Computed values

RPBE on r²SCAN geometries predicts that Ga_i in amorphous W36Si14N50 (relaxed from the largest voids, mean over sites) (remark: the same calculation in r2SCAN missed its lab check; a learned potential made the glass; the glass settled further at some sites; single hops understate the barrier to diffusion) has a lowest hopping barrier (single jump) of 0.90 eV and an insertion energy at the transition state of the easiest hop, with respect to bulk Ga of 1.78 eV.
PBE0-D3(BJ) on r²SCAN+rVV10 geometries predicts that the reaction B-O + H2 → B-H + H-O of one molecule with one B-O bond in BSG oxide with a 4:15 B-to-Si atomic ratio (simulation cell Si30B8O72) (at one 1.36 Å bond picked as typical, with the attacked B bonded to 3 O, and the leaving O to 1 B and 1 Si at an angle of 149° to the bond) (remark: barely checked against measurements; the glass is a bond-switching model; probably about 0.2 eV too low, to judge by coupled cluster on molecules) has an E_TS (vs. free gas + empty glass) of 2.00 eV and an E_act with respect to the molecule's most favorable state next to the bond of 2.11 eV.
HSE06-D3(BJ)//r²SCAN+rVV10 with a CCSD(T) cluster correction predicts that the etch step (*O)3SiF + HCl(g) + NH3(g) → (*O)2SiClF + *OH + NH3(g) (HCl breaking the Si-O back bond, with NH3 as the proton's relay) on a-SiO2 surface with OH coverage of 4.1 nm⁻² (at the Si that starts bonded to F at 1.58, O at 1.60, O at 1.61 and O at 1.63 Å, whose 1.63 Å bond breaks, 1.45 nm² cell) (remark: r2SCAN+rVV10 missed its lab check on barriers; a higher saddle may lie on the way; a proton is already shared or passed in the adsorbed state; one patch of a glass that a learned potential made; one site of one small amorphous model; the reference surface relaxed to a lower form; the saddle covers only a later part of the step; the surface is metastable, as it has a lower form) has an E_a (from the adsorbed state) of 1.60 eV.
optB86b-vdW on r²SCAN geometries predicts that a Pd-on-Si substitution in hexagonal TaSi2 (space group #180) (remark: not checked against measurements) has a dissolution energy of Pd with elemental bulk Pd and Si as reference states of 0.59 eV.
r²SCAN predicts that an Y-on-Ta substitution in trigonal Ta2C (space group #164) (remark: not checked against measurements) has a dissolution energy of Y with elemental bulk Y and Ta as reference states of 2.00 eV.
harmonic transition-state theory on RPBE//rev-vdW-DF2 predicts that Si2H6* + Cl* -> SiH3SiH2* + HCl* on Si/Ti-terminated C54 TiSi2 (131) (lattice parameters a < b < c) (remark: only an estimate, as no saddle converged; a reactant or product has no intact minimum) has a log10(k_f/s⁻¹) at 200 °C, per site at unit coverages of -9.6, a log10(k_f/s⁻¹) at 300 °C, per site at unit coverages of -5.6 and a log10(k_f/s⁻¹) at 400 °C, per site at unit coverages of -2.7.
r²SCAN with a full core hole predicts that an O atom (neighbours Zn at 1.96 Å (which has 4 O), Zn at 1.97 Å (4 O), In at 2.18 Å (6 O), In at 2.23 Å (5 O)) in amorphous In-Ga-Zn oxide (In:Ga:Zn = 2:2:1) (defect-free, quenched sample 5, 1 eV broadening, energy scale calibrated to ZnO's measured peak) (remark: not checked against measurements; a learned potential made the glass) has an O K-edge XANES peak height (absolute cross section, peak 1 of 2) of 0.97 Mb and an absolute height of the 2nd of 2 peaks in the oxygen K-edge absorption spectrum of 0.92 Mb.
DD-PBE0 on HSE06 geometries gives a Pd-on-Si substitution in zinc-blende Si0.5Ge0.5 (an ordered alloy, charge +1, spin 1/2, about C3v symmetry, nucleus: Si with 4 Ge at 2.40 Å, 5.99 Å from the atom with the most spin, mean of 3 alike) (remark: sensitive to the k-mesh) a net spin within the atom's Voronoi cell of 0.015 electrons.